an intermediate of the gas-phase ligand exchange Ru(CH2CHCH2)2(cod) + Al(CH3)3 → Ru(CH2CHCH2)(CH3)(cod) + Al(CH2CHCH2)(CH3)2 (singlet, with both the old and the new bonds; cod: 1,5-cyclooctadiene) was studied in ωB97X-D3(BJ), where its distance between the Ru and C atoms whose bond is broken in the reaction equals 2.15 Å, its Mayer bond index of the Ru-C bond that the reaction cleaves equals 1.77, its distance between the Al and C atoms whose bond is broken in the reaction equals 2.07 Å, its Mayer bond index of the Al-C bond that the reaction cleaves equals 0.62, its Ru-C bond distance (bond that forms during the reaction) equals 2.32 Å and its ruthenium-carbon bond order from Mayer analysis for the bond that the reaction forms equals 0.55.

the transition state of the gas-phase reaction Ru(C2H5)Cp(CO)2 + Si(OH)3(Si(OH)3) → Ru(Si(OH)3)(C2H5)(CO)2 + Si(OH)3(cyclo[CHCHCHCHCH]) (singlet path, step 1 of 2; second reactant: a molecular model of an oxygen vacancy, which is an Si-Si bond; surface modeled: silica) was studied in ωB97X-D3(BJ), where its distance between the Ru and C atoms whose bond is broken in the reaction equals 2.27 Å, its Mayer bond index of the Ru-C bond that the reaction cleaves equals 1.28, its length of the silicon–silicon bond that breaks during the reaction equals 2.50 Å, its Mayer bond index of the scissile Si–Si bond equals 0.64, its Ru-Si bond distance (bond that forms during the reaction) equals 2.81 Å and its ruthenium-silicon bond order from Mayer analysis for the bond that the reaction forms equals 0.29.

the transition state of the gas-phase reaction Ru(C2H5)Cp(CO)2 + SiH3OH → Ru(OSiH3)Cp(CO)2 + C2H6 (singlet path, step 2 of 2; second reactant: a molecular model of a lone silanol, in its smallest model; surface modeled: silica) was studied in ωB97X-D3(BJ), where its distance between the Ru and C atoms whose bond is broken in the reaction equals 3.61 Å, its Mayer bond index of the Ru-C bond that the reaction cleaves equals 0.03, its distance between the H and O atoms whose bond is broken in the reaction equals 2.79 Å, its Mayer bond index of the H-O bond that the reaction cleaves equals 0.00, its Ru-O bond distance (bond that forms during the reaction) equals 2.51 Å and its ruthenium-oxygen bond order from Mayer analysis for the bond that the reaction forms equals 0.06.

Within ωB97X-D3(BJ), the transition state of the gas-phase ligand exchange Ru(CH2CHCH2)2(cod) + AlCl3 → Ru(CH2CHCH2)(cod)Cl + Al(CH2CHCH2)Cl2 (singlet path, step 1 of 2; cod: 1,5-cyclooctadiene) is found to have a distance between the Ru and C atoms whose bond is broken in the reaction of 2.36 Å, a Mayer bond index of the Ru-C bond that the reaction cleaves of 0.88, a distance between the Al and Cl atoms whose bond is broken in the reaction of 2.14 Å, a Mayer bond index of the Al-Cl bond that the reaction cleaves of 0.98, a Ru-Cl bond distance (bond that forms during the reaction) of 3.75 Å and a ruthenium-chlorine bond order from Mayer analysis for the bond that the reaction forms of 0.05.

Within ωB97X-D3(BJ), the gas-phase reaction Ru(C2H5)Cp(CO)2 + Si(O)(OSiH3)2 → Ru(OSi(OSiH3)2(CH2CH3))Cp(CO)2 (second reactant: a molecular model of a silanone, which is an Si=O; surface modeled: silica) is found to have a first reactant's reacting Ru–C bond length of 2.13 Å, a first-reactant Mayer bond order for the Ru–C bond that undergoes reaction of 0.91 and an atomic charge of Ru in the first reactant from Hirshfeld population analysis of 0.33 e.